V_O + F near the interface of a-SiO<sub>2</sub> on a-InGaZnO<sub>4</sub> (model 2), 6.6 Å into the amorphous InGaZnO4 from interface 1 | HISS (remark: one site in one model; a nearby site is lower; a lower state of another sort isn't counted; a lower structure may be missing; not checked against measurements) | energy gain on capture of a free F atom (positive if bound), Fermi level at the a-InGaZnO<sub>4</sub> valence band maximum 3.08 eV | detachment energy of fluorine as a free atom when the Fermi level lies at midgap of amorphous InGaZnO<sub>4</sub> 4.86 eV